Simulation summary

Within MS0, tetragonal AlNb2W in P4/mmm is found to have a ΔHf of -0.13 eV/atom.
tetragonal AlCuHg2Se4 in I-42m was studied in PBEsol+D3(BJ), where its ΔHf equals -0.32 eV/atom.
orthorhombic Ag3Ru5 in Amm2 was studied in r2SCAN+SOC, where its ΔHf equals 0.56 eV/atom.
Within WC, rhombohedral Al4As2BSb3 in R3m (remark: doubtful: it includes the strain energy of another functional's geometry) is found to have a ΔHf of 0.03 eV/atom.
Within DFT-r2SCAN, In2GaAl3As4Sb2 in Cm is found to have a ΔHf of -0.36 eV/atom.
Within MS0, tetragonal Al4BiP2Sb in P-4m2 is found to have a ΔHf of -0.36 eV/atom.
Within PBEsol+SOC, trigonal Cd4Hg2SeTe5 in P3m1 (remark: doubtful: it includes the strain energy of another functional's geometry) is found to have a ΔHf of -0.31 eV/atom.
Within vdW-DF3-opt2, hexagonal Cu3W in P6_3/mmc is found to have a ΔHf of 0.40 eV/atom.
Within DFT-PBEsol, orthorhombic GaMoNi in Imma is found to have a ΔHf of -0.27 eV/atom.
Within DFT-HSE06, BaCa2Zn in P4/mmm is found to have a ΔHf of -0.06 eV/atom.
Within DFT-HSE06, rhombohedral CrO3Y in R-3c (remark: not the ground state) is found to have a ΔHf of -3.03 eV/atom.
Within DFT-PBEsol, rhombohedral ordered Mg0.5Hg0.5O in R-3m is found to have a ΔHf of -1.58 eV/atom.
orthorhombic NbPt2W in Pmmm was studied in DFT-PBEsol, where its ΔHf equals -0.45 eV/atom.
ScAl2N3 in I-4m2 was studied in GAM, where its ΔHf equals -0.67 eV/atom.
Within DFT-r2SCAN, tetragonal NbPt2 in I4/mmm is found to have a ΔHf of -0.75 eV/atom.
tetragonal ScSnTe in P4/nmm was studied in r2SCAN-L, where its ΔHf equals -0.81 eV/atom.
orthorhombic CHf3N3Ti in Immm was studied in DFT-PBEsol, where its ΔHf equals -1.68 eV/atom.
Within MACE-MPA-0 (machine-learned potential), BaAlBSnO6 in R3 is found to have a ΔHf of -2.49 eV/atom.
Within MACE-MPA-0 (machine-learned potential), trigonal Al3Ga5N7P in P3m1 is found to have a ΔHf of -0.69 eV/atom.
tetragonal AuHfScZn in P4mm was studied in AM05, where its ΔHf equals -0.46 eV/atom.
Within DFT-r2SCAN, tetragonal HfMg3Sc4 in P4/mmm is found to have a ΔHf of -0.03 eV/atom.
Sr4BaS5 in I4/mmm was studied in MACE-MPA-0 (machine-learned potential), where its ΔHf equals -2.12 eV/atom.
monoclinic B5N3P2 in Cm was studied in BEEF-vdW (remark: doubtful: it includes the strain energy of another functional's geometry), where its ΔHf equals -0.49 eV/atom.
tetragonal ClHNa2O in P4mm was studied in MS1 (remark: doubtful: it includes the strain energy of another functional's geometry), where its ΔHf equals -1.58 eV/atom.
rhombohedral Br6Cd2InNa in R3 was studied in r2SCAN+rVV10, where its ΔHf equals -1.26 eV/atom.
Within DFT-PBEsol, Pt3Sn2Pb in R32 is found to have a ΔHf of -0.47 eV/atom.
Within DFT-r2SCAN, In4B2N4AsP in Cm is found to have a ΔHf of -0.18 eV/atom.
rhombohedral AlNb3SnW3 in R3 was studied in DFT-r2SCAN, where its ΔHf equals -0.08 eV/atom.
Within DFT-PBEsol, cubic CrMn2Ni in Fm-3m (remark: doubtful) is found to have a ΔHf of 0.06 eV/atom.
Within r2SCAN+rVV10, GaBi3SeTe5 in Pm is found to have a ΔHf of -0.28 eV/atom.
monoclinic GaInOSe2 in Cc was studied in DFT-PBEsol, where its ΔHf equals -0.76 eV/atom.
Within DFT-PBEsol, tetragonal IrNbTa2 in P4/mmm is found to have a ΔHf of -0.37 eV/atom.